{"formula": "C3H5AuClN", "sg": "P21/m", "xc": "rVV10", "calculated bandgap energy [eV]": 3.3}
{"formula": "Sr3WO6", "sg": "Fm-3m", "case": "at 3 GPa", "xc": "DFT (r2SCAN)", "electron effective mass [m_e]": 0.80}
{"formula": "Ag4MgTi", "sg": "Cmmm", "case": "under uniaxial strain of -0.75% in the [100] direction", "xc": "EAM (force field)", "remark": "doubtful: it relaxed to a cell whose proportions differ from the given one's by over 8%", "V/N [Å³/atom]": 18}
{"formula": "IrNi7", "sg": "P4/mmm", "xc": "DFT (PBEsol)", "density of states within about 0.2 eV of the Fermi energy [states/eV per atom]": 1.601, "spin polarisation near the Fermi level [%]": -42.92, "highest spin moment of any atom [μ_B]": 0.725}
{"formula": "ZrPt3Ge2Si2", "sg": "Pm", "xc": "DFT (r2SCAN)", "density of states within about 0.2 eV of the Fermi energy [states/eV per atom]": 0.371}
{"formula": "Y3Ni2MnAl3", "sg": "P-62m", "case": "spins 120° spiral", "xc": "DFT (LDA)", "remark": "doubtful", "E − E(FM start) [meV per Mn atom]": -15.37}
{"formula": "Pb2S2SeZn", "sg": "Cmc2_1", "case": "under biaxial strain of -1.5% in the (001) plane, other dimensions fixed", "xc": "GW (G0W0@r²SCAN)", "calculated E_g^dir [eV]": 2.043}
{"formula": "CdZnS2", "sg": "Pna21", "xc": "hybrid DFT (HSE06)", "calculated bandgap energy [eV]": 2.7}
{"formula": "CdCsLaS3", "sg": "Cmcm", "xc": "DFT (PBEsol)", "ΔE_f [eV per atom]": -1.5}
{"formula": "Ca4PdS6", "sg": "R-3c", "xc": "DFT (PBEsol)", "frequency of the lowest Γ-point optical mode (negative values denote imaginary frequencies) [1/cm]": 39.52}
{"formula": "Co5IrSc6", "sg": "Cmmm", "case": "under uniaxial strain of +3% in the [001] direction", "xc": "hybrid DFT (HSE06)", "magnetic moment per atom [μ_B/atom]": 0.1}
{"formula": "CrN5Ti2Zr2", "sg": "Cm", "case": "all spins aligned parallel", "xc": "r²SCAN-L", "magnetic moment per atom [μ_B/atom]": 0.2}
{"formula": "Mg3PtAu2", "sg": "P4/mmm", "xc": "DFT (PBEsol)", "density of states within about 0.2 eV of the Fermi energy [states/eV per atom]": 0.318, "G_H [GPa]": 37.48, "VRH Young's modulus [GPa]": 100.5, "elastic tensor component C11 [GPa]": 124.6, "elastic tensor component C12 [GPa]": 97.88, "elastic tensor component C13 [GPa]": 92.62}
{"formula": "Mg3HgZn4Se8", "sg": "P3m1", "case": "-3% biaxial strain in the (0001) plane", "xc": "hybrid DFT (HSE06)", "unit cell dimension a [Å]": 4.011, "length of lattice vector c [Å]": 27.69, "crystal density [g/cm^3]": 5.023, "mean nearest-neighbour (NN) spacing [Å]": 2.483, "distance from zinc to the closest atom in its first coordination shell [Å]": 2.456, "distance from Zn to its farthest first-shell neighbor [Å]": 2.469}
{"formula": "CrMoPt6", "sg": "P4/mmm", "xc": "BEEF-vdW", "remark": "doubtful: it includes the strain energy of another functional's geometry", "ΔE_f [eV per atom]": -0.2}
{"formula": "Al2InN2Sb", "sg": "P3m1", "xc": "DFT (PBEsol)", "ΔE_f [eV per atom]": -0.2}